Computed values

We ran r2SCAN meta-GGA on a neutral As vacancy in a sheet of TaAsBr (36-atom cell) and found that its theoretical gap between filled and empty levels is 0.000 eV.
When RuCuAl in F-43m, no. 216 is calculated with GGA-PBEsol, the theoretical gap between filled and empty levels is 0.000 eV.
When Ga2AsSb in P3m1 is calculated with RPBE, the theoretical gap between filled and empty levels is 0.031 eV.
We ran optB88-vdW on a neutral tellurium self-interstitial (Te(i)) in arsenic telluride in C2/m, no. 12 (30-atom cell) (remark: doubtful) and found that its theoretical gap between filled and empty levels is 0.000 eV.
We ran GGA-PBE on a nitrogen atom occupying an oxygen lattice site (N(O)) (site 3 of 8) in CdZn3O4 in P3m1, no. 156 (1 in 24) (remark: doubtful: the moment doesn't fit the electron count, so bands are partly filled on this k-mesh) and found that its theoretical gap between filled and empty levels is 0.000 eV.
When a zinc atom occupying an indium lattice site (Zn(In)) (site 2 of 3) in InGaAs2 in P1, no. 1 (1 in 6) is calculated with GGA-PBEsol, the theoretical gap between filled and empty levels is 0.000 eV.
When a neutral vacant tungsten site (Va(W)) (site 3 of 3) in W3MoS7Se in P3m1, no. 156 (48-atom cell) is calculated with SCAN, the theoretical gap between filled and empty levels is 0.000 eV.
We ran r²SCAN0 on a neutral Ga interstitial in Cu2ScGaO4 in P-3m1 (32-atom cell) (remark: doubtful: the step to a band edge, which was taken from another method's bands, may not hold here) and found that its theoretical gap between filled and empty levels is 0.000 eV.
When a zinc atom occupying a gallium lattice site (Zn(Ga)) (site 3 of 4) in InGa4AlSb6 in P3m1, no. 156 (1 in 12) is calculated with PBE+D3(BJ), the theoretical gap between filled and empty levels is 0.000 eV.
We ran PW91 on a gallium atom occupying a zinc lattice site (Ga(Zn)) (site 2 of 4) in CdZn4S4Te in Cm, no. 8 (1 in 12) and found that its theoretical gap between filled and empty levels is 0.000 eV.
When a neutral vacant oxygen site (Va(O)) (site 2 of 3) in tantalum pentoxide in Cmmm, no. 65 (28-atom cell) is calculated with mBJ, the theoretical gap between filled and empty levels is 1.841 eV.
When a neutral vacant molybdenum site (Va(Mo)) (next to 6 Se) in MoSSe in P-6m2, no. 187 (24-atom cell) is calculated with rev-vdW-DF2, the theoretical gap between filled and empty levels is 0.000 eV.
We ran DFT-LDA on a tellurium atom occupying a selenium lattice site (Te(Se)) (site 1 of 3) in HfZrSSe3 in P3m1, no. 156 (1 in 12) and found that its theoretical gap between filled and empty levels is 0.025 eV.
When a gold atom occupying a mercury lattice site (Au(Hg)) (site 4 of 4) in Hg4ZnSe5 in R3m, no. 160 (25% Au) is calculated with DFT-LDA, the theoretical gap between filled and empty levels is 0.000 eV.
We ran GGA-PBEsol on a neutral lattice vacancy (Va(Si)) in silicon in I41/amd, no. 141 (under -0.8% of biaxial strain in the (001) plane, 32-atom cell) and found that its theoretical gap between filled and empty levels is 0.000 eV.
We ran GFN1-xTB (tight binding) on neutral silicon on the germanium site (Si(Ge)) (site 3 of 9) in Ge3Si in P3m1, no. 156 (36-atom cell) and found that its theoretical gap between filled and empty levels is 0.060 eV.
We ran HSE06 hybrid DFT on Ir substituting for Pd in Na2PdC2 in P-3m1 (1 in 6) and found that its theoretical gap between filled and empty levels is 0.395 eV.
When CdZnO2 in R3m, no. 160 is calculated with GGA-PBE, the theoretical gap between filled and empty levels is 0.019 eV.
We ran GGA-PBEsol on YSc3AlN5 in Imm2, no. 44 and found that its theoretical gap between filled and empty levels is 0.153 eV.
When a ruthenium atom occupying a niobium lattice site (Ru(Nb)) in R-niobium pentoxide (12.5% Ru) is calculated with GGA-PBE, the theoretical gap between filled and empty levels is 0.240 eV.
We ran HSE06 hybrid DFT on an indium atom occupying a silicon lattice site (In(Si)) in zinc-blende SiGe (1 in 27) (remark: doubtful: the step to a band edge, which was taken from another method's bands, may not hold here) and found that its theoretical gap between filled and empty levels is 0.000 eV.
When WMoS2Te2 in P-6m2, no. 187 is calculated with HSE06 hybrid DFT, the theoretical gap between filled and empty levels is 0.121 eV.
When BiSbSeTe2 in R3m (under +2.4% of biaxial strain in the (0001) plane) is calculated with PBE+D3(BJ), the theoretical gap between filled and empty levels is 0.139 eV.
When an aluminum atom occupying a silicon lattice site (Al(Si)) (site 1 of 3) in Sn2GeSi5 in Cm, no. 8 (5% Al) is calculated with GGA-PBEsol, the theoretical gap between filled and empty levels is 0.000 eV.